Simulation summary

Cu2ScInW4O16 (C2) by r²SCAN → hole effective mass (harmonic mean over directions) 2.563 m_0, largest normal-mode wavenumber at the simulation cell's Brillouin-zone center 870.2 cm⁻¹, ΔE_mix vs. C2/c CuInW2O8 and C2/c CuScW2O8 0.364 meV atom⁻¹
VZr2Se2S4 (No. 12) by r²SCAN (remark: doubtful: it includes the strain energy of another functional's geometry) → ΔEf -1.42 eV atom⁻¹
Cd2Mg2SeTe3 (No. 160) by GW (G₀W₀@r2SCAN) → calculated E_gap 2.23 eV
reidite (ZrSiO4), +2.4% biaxial strain parallel to (001) by HSE06+BSE → EB of the lowest-lying direct exciton 0.803 eV, excitation energy of the lowest-lying bright excitonic state 5.053 eV, refractive index at 589 nm including excitonic effects 2.131; vs experiment: unstrained ZrSiO4 (zircon, I41/amd): refractive index = 1.92 (visible light)
NaSrSCl (R3m) by r²SCAN → ΔEf -2.17 eV atom⁻¹
Sn2SiGe3 (No. 44) by r²SCAN → V/N 26.2 A^3/atom
Mg6ZnS2Se5 (R3m) by PBE0 → V/N 24.8 A^3/atom
Ti4Ni4In2BiSb (No. 82), -0.5% biaxial strain parallel to (001) by r2SCAN+SOC → energy difference ΔE with respect to the unstrained lattice 0.694 meV atom⁻¹, mean in-plane stress σ∥ (positive = tensile) -1.285 GPa
Ti2ZnSn (No. 123), at the lattice parameters of Ti2ZnAl by GGA-PBEsol → DOS within ~0.2 eV of EF 0.832 states/eV per atom, average Fermi velocity 3.135 10⁵ m/s, unscreened plasma energy averaged over polarisation directions 4.262 eV, basal-plane Drude plasma energy ħω_p 4.731 eV, ωp ∥ c 3.119 eV, bulk resistivity × MFP, directional mean 9.946 10⁻¹⁶ Ω m²
MoCo3 (I4/mmm) by r²SCAN → DOS within ~0.4 eV of EF 0.827 states/eV per atom, electron spin polarization in an energy window around EF -26.83 %, largest atomic spin magnetic moment 1.505 μB
Zr2AuAl3 (No. 166) by r²SCAN → DOS within ~0.2 eV of EF 0.668 states/eV per atom, unscreened plasma energy averaged over polarisation directions 2.914 eV, basal-plane Drude plasma energy ħω_p 2.906 eV, ωp ∥ c 2.929 eV, bulk resistivity × MFP, directional mean 19.70 10⁻¹⁶ Ω m², product of resistivity and electron mean free path in the ab plane 20.16 10⁻¹⁶ Ω m²
MgNiPtZn (No. 216) by GGA-PBEsol (remark: doubtful: the cell is unstable against strain in DFT) → c11 128.9 GPa, c12 157.1 GPa, c44 90.97 GPa
B2Se2ClF (No. 38) by HSE06+D3 → largest normal-mode wavenumber at the simulation cell's Brillouin-zone center 1342 cm⁻¹, ΔE_mix vs. Amm2 BSeF and Amm2 BSeCl -4.353 meV atom⁻¹
Sr2Ca2Mg2As3P (No. 8) by GGA-PBEsol → ΔEf -1.10 eV atom⁻¹
RbO2Cl (No. 63), +1% biaxial strain parallel to (001) by r²SCAN (remark: without LO-TO splitting) → highest phonon wavenumber at q = 0 (without LO–TO splitting) 828 cm⁻¹
CdSiN2 (No. 122), -2.4% biaxial strain parallel to (001) by LDA → energy difference ΔE with respect to the unstrained lattice 9.969 meV atom⁻¹, mean in-plane stress σ∥ (positive = tensile) -6.017 GPa